Simulation summary

According to r²SCAN shifted to the HSE06 gap, Ca4Th3PuN8 (space group R-3m) has a refractive index at long wavelengths of 2.62, an electronic permittivity of 6.86, a refractive index at 589 nm of 2.89, a birefringence at long wavelengths of 0.261, a birefringence at 589 nm of 0.452 and an onset of direct absorption at 1 per μm of 1.71 eV.

At the r²SCAN+U shifted to the HSE06 gap level, CsBa₂Co₂F₁₁ (space group I4̄m2, tetragonal) shows a refractive index at long wavelengths of 1.54, an electronic permittivity of 2.36, a refractive index at 589 nm of 1.56, a birefringence at long wavelengths of 0.012, a birefringence at 589 nm of 0.011 and a Abbe number of 39.

According to r²SCAN+U shifted to the HSE06 gap, Co₂V₂O₅(SeO₃)₂ (space group P2₁/m, monoclinic) has a refractive index at long wavelengths of 2.11, an electronic permittivity of 4.45, a refractive index at 589 nm of 2.20, a birefringence at long wavelengths of 0.195, a birefringence at 589 nm of 0.228 and a Abbe number of 15.

According to r²SCAN+rVV10 shifted to the HSE06 gap, Tl3MgIn3Br8 (space group R-3m) has a refractive index at long wavelengths of 2.14, an electronic permittivity of 4.60, a refractive index at 589 nm of 2.30, a birefringence at long wavelengths of 0.004, a birefringence at 589 nm of 0.005 and an onset of direct absorption at 1 per μm of 2.50 eV.

At the r²SCAN+U shifted to the HSE06 gap level, CdMnTeO₆ (space group P3̄1c, trigonal) shows a refractive index at long wavelengths of 2.12, an electronic permittivity of 4.50, a refractive index at 589 nm of 2.20, a birefringence at long wavelengths of 0.157, a birefringence at 589 nm of 0.183 and a Abbe number of 19.

At the r²SCAN shifted to the HSE06 gap level, Cs₂RbMgH₅ (space group Immm, orthorhombic) shows a refractive index at long wavelengths of 1.78, an electronic permittivity of 3.16, a refractive index at 589 nm of 1.83, a birefringence at long wavelengths of 0.046, a birefringence at 589 nm of 0.053 and a Abbe number of 18.

According to r²SCAN shifted to the HSE06 gap, Sr3Ce2HfN6 (space group C2/m) has a refractive index at long wavelengths of 2.78, an electronic permittivity of 7.73, a refractive index at 589 nm of 3.42, a birefringence at long wavelengths of 0.236, a birefringence at 589 nm of 0.336 and an onset of direct absorption at 1 per μm of 1.91 eV.

According to r²SCAN+U shifted to the HSE06 gap, Tl₃Mn₂SnF₉ (space group P3̄m1, trigonal) has a refractive index at long wavelengths of 1.85, an electronic permittivity of 3.41, a refractive index at 589 nm of 1.90, a birefringence at long wavelengths of 0.013, a birefringence at 589 nm of 0.023 and a Abbe number of 19.

At the r²SCAN+rVV10 shifted to the HSE06 gap level, tin(IV) fluoride (SnF₄) (space group Ccce, orthorhombic) shows a refractive index at long wavelengths of 1.57, an electronic permittivity of 2.46, a refractive index at 589 nm of 1.58, a birefringence at long wavelengths of 0.066, a birefringence at 589 nm of 0.070 and a Abbe number of 59.

According to r²SCAN shifted to the HSE06 gap, AgSnO(PO4) (space group C2/c) has a refractive index at long wavelengths of 1.80, an electronic permittivity of 3.25, a refractive index at 589 nm of 1.83, a birefringence at long wavelengths of 0.045, a birefringence at 589 nm of 0.048 and a Abbe number of 46.

At the r²SCAN shifted to the HSE06 gap level, PbC4NH5S2 (space group P-1) shows a refractive index at long wavelengths of 2.17, an electronic permittivity of 4.72, a refractive index at 589 nm of 2.31, a birefringence at long wavelengths of 0.306, a birefringence at 589 nm of 0.386 and a Abbe number of 9.7.

At the r²SCAN shifted to the HSE06 gap level, LaTiS₃ (space group Pnma, orthorhombic) shows a refractive index at long wavelengths of 3.36, an electronic permittivity of 11.3, a refractive index at 589 nm of 3.01, a birefringence at long wavelengths of 0.600, a birefringence at 589 nm of 1.963 and an onset of direct absorption at 1 per μm of 1.38 eV.

According to r²SCAN shifted to the HSE06 gap, AgCrGeS3 (space group Cmcm) has a refractive index at long wavelengths of 3.19, an electronic permittivity of 10.1, a refractive index at 589 nm of 3.78, a birefringence at long wavelengths of 0.098, a birefringence at 589 nm of 0.244 and an onset of direct absorption at 1 per μm of 1.80 eV.

According to r²SCAN+U shifted to the HSE06 gap, Ba₂Mn(PO₄)₂ (space group P2₁/c, monoclinic) has a refractive index at long wavelengths of 1.68, an electronic permittivity of 2.83, a refractive index at 589 nm of 1.70, a birefringence at long wavelengths of 0.010, a birefringence at 589 nm of 0.011 and a Abbe number of 63.

According to r²SCAN+rVV10 shifted to the HSE06 gap, C₁₄H₁₇N₃O₄ (space group P1̄, triclinic) has a refractive index at long wavelengths of 1.86, an electronic permittivity of 3.46, a refractive index at 589 nm of 1.98, a birefringence at long wavelengths of 0.610, a birefringence at 589 nm of 0.828 and an onset of direct absorption at 1 per μm of 3.13 eV.

At the r²SCAN+U shifted to the HSE06 gap level, FeAm₂SbO₇ (space group Imma, orthorhombic) shows a refractive index at long wavelengths of 2.21, an electronic permittivity of 4.90, a refractive index at 589 nm of 2.43, a birefringence at long wavelengths of 0.073, a birefringence at 589 nm of 0.123 and an onset of direct absorption at 1 per μm of 2.30 eV.

At the r²SCAN+rVV10 shifted to the HSE06 gap level, Tl₃YBi₂Se₆ (space group C2/m, monoclinic) shows a refractive index at long wavelengths of 3.47, an electronic permittivity of 12.0, a refractive index at 589 nm of 4.55, a birefringence at long wavelengths of 0.072, a birefringence at 589 nm of 0.227 and an onset of direct absorption at 1 per μm of 1.86 eV.

According to r²SCAN shifted to the HSE06 gap, K3Sr2PtO6 (space group C2/m) has a refractive index at long wavelengths of 2.43, an electronic permittivity of 5.88, a refractive index at 589 nm of 1.64, a birefringence at long wavelengths of 0.787, a birefringence at 589 nm of 0.665 and an onset of direct absorption at 1 per μm of 1.27 eV.

At the r²SCAN shifted to the HSE06 gap level, TbYCu₂O₄ (space group P3̄m1, trigonal) shows a refractive index at long wavelengths of 2.06, an electronic permittivity of 4.24, a refractive index at 589 nm of 2.14, a birefringence at long wavelengths of 0.143, a birefringence at 589 nm of 0.184 and a Abbe number of 16.

At the r²SCAN+U shifted to the HSE06 gap level, CsNiRhF6 (space group P312) shows a refractive index at long wavelengths of 1.52, an electronic permittivity of 2.32, a refractive index at 589 nm of 1.54, a birefringence at long wavelengths of 0.028, a birefringence at 589 nm of 0.030 and a Abbe number of 56.

At the r²SCAN+rVV10 shifted to the HSE06 gap level, KLiSrBr₄ (space group P2₁/m, monoclinic) shows a refractive index at long wavelengths of 1.73, an electronic permittivity of 3.00, a refractive index at 589 nm of 1.76, a birefringence at long wavelengths of 0.017, a birefringence at 589 nm of 0.016 and a Abbe number of 36.

At the r²SCAN+U shifted to the HSE06 gap level, LiTlCe₂Br₈ (space group P2/m, monoclinic) shows a refractive index at long wavelengths of 1.79, an electronic permittivity of 3.20, a refractive index at 589 nm of 1.82, a birefringence at long wavelengths of 0.074, a birefringence at 589 nm of 0.082 and a Abbe number of 32.

At the r²SCAN+U shifted to the HSE06 gap level, BiMnVO₅ (space group P1̄, triclinic) shows a refractive index at long wavelengths of 2.27, an electronic permittivity of 5.16, a refractive index at 589 nm of 2.50, a birefringence at long wavelengths of 0.172, a birefringence at 589 nm of 0.376 and an onset of direct absorption at 1 per μm of 2.29 eV.

According to r²SCAN shifted to the HSE06 gap, Bi2MgO5 (space group Pbca) has a refractive index at long wavelengths of 2.26, an electronic permittivity of 5.12, a refractive index at 589 nm of 2.48, a birefringence at long wavelengths of 0.044, a birefringence at 589 nm of 0.114 and an onset of direct absorption at 1 per μm of 2.27 eV.

According to r²SCAN shifted to the HSE06 gap, TlCd₂F₅ (space group Cmcm, orthorhombic) has a refractive index at long wavelengths of 1.66, an electronic permittivity of 2.77, a refractive index at 589 nm of 1.69, a birefringence at long wavelengths of 0.018, a birefringence at 589 nm of 0.023 and a Abbe number of 32.

According to r²SCAN+rVV10 shifted to the HSE06 gap, SnGeS2 (space group Pm) has a refractive index at long wavelengths of 3.53, an electronic permittivity of 12.4, a refractive index at 589 nm of 4.30, a birefringence at long wavelengths of 0.331, a birefringence at 589 nm of 1.097 and an onset of direct absorption at 1 per μm of 1.16 eV.

At the r²SCAN+rVV10 shifted to the HSE06 gap level, Ag₃InZrTe₄ (space group P4̄3m, cubic) shows a refractive index at long wavelengths of 2.90, an electronic permittivity of 8.42, a refractive index at 589 nm of 3.69, an onset of direct absorption at 1 per μm of 1.95 eV, a calculated onset above band gap of 0.02 eV and an onset of direct absorption at 10 per μm of 2.23 eV.

At the r²SCAN+rVV10 shifted to the HSE06 gap level, C₂₀H₂₈Na₂O₂₆Zn (space group C2/m, monoclinic) shows a refractive index at long wavelengths of 1.69, an electronic permittivity of 2.85, a refractive index at 589 nm of 1.74, a birefringence at long wavelengths of 0.333, a birefringence at 589 nm of 0.374 and a Abbe number of 19.

According to r²SCAN shifted to the HSE06 gap, RbCaZnF₆ (space group Imma, orthorhombic) has a refractive index at long wavelengths of 1.79, an electronic permittivity of 3.21, a refractive index at 589 nm of 2.20, a birefringence at long wavelengths of 0.562, a birefringence at 589 nm of 1.089 and an onset of direct absorption at 1 per μm of 1.90 eV.

According to r²SCAN+rVV10 shifted to the HSE06 gap, Ba₃Sr₂CaS₆ (space group C2/m, monoclinic) has a refractive index at long wavelengths of 2.11, an electronic permittivity of 4.44, a refractive index at 589 nm of 2.20, a birefringence at long wavelengths of 0.007, a birefringence at 589 nm of 0.010 and a Abbe number of 16.

At the r²SCAN+rVV10 shifted to the HSE06 gap level, Rb₂PoCl₄ (space group I4/mmm, tetragonal) shows a refractive index at long wavelengths of 1.83, an electronic permittivity of 3.34, a refractive index at 589 nm of 1.88, a birefringence at long wavelengths of 0.274, a birefringence at 589 nm of 0.313 and a Abbe number of 20.

At the r²SCAN+U shifted to the HSE06 gap level, SrCoPoO₅ (space group C2/c, monoclinic) shows a refractive index at long wavelengths of 2.34, an electronic permittivity of 5.49, a refractive index at 589 nm of 2.33, a birefringence at long wavelengths of 0.242, a birefringence at 589 nm of 0.414 and an onset of direct absorption at 1 per μm of 1.30 eV.